Calculated properties

intermetallic MoWIrCu (F222) | vdW-DF-C09 (remark: doubtful: it includes the strain energy of another functional's geometry) | E<sub>mix</sub> (ref. W<sub>2</sub>IrCu and Mo<sub>2</sub>IrCu, both I4/mmm) -6.877 meV per atom